Simulation summary

rev-vdW-DF2 gives (CH<sub>3</sub>)<sub>3</sub>CNH<sub>2</sub> on CO-precovered Ru(0001) (7.9 CO/nm²) (1.02 nm² of surface per periodic cell) a shortest bond from adsorbate N to surface Ru of 2.22 Å, a longest C-C bond length within the adsorbate of 1.54 Å and a C-N bond length within the adsorbate of 1.50 Å.